Q: What does r2SCAN on r2SCAN+rVV10 geometries give for a surface Ru atom (bonded to H, 6 Al and 4 Ru; level with the adsorbate-free surface's top heavy atom) beside intact adsorbed SiMe3(NMe2) on bare RuAl(110) (coverage 1.00 per nm²)?
A: The initial-state Bader charge of Ru (no core hole) is -1.73 e and the Bader charge on Ru in the core-hole state, including the charge of the hole is -1.55 e.